Calculated properties

Formula & Space group & Method & Result \\
\hline
Sr$_3$Ir$_2$O$_8$ & P$\bar{6}$ & HSE06 hybrid DFT & calculated E$_{gap}$ 2.29 eV \\
GeSi$_2$N$_2$ & Cmc2$_1$ & r2SCAN meta-GGA & heat of formation -0.71 eV/atom \\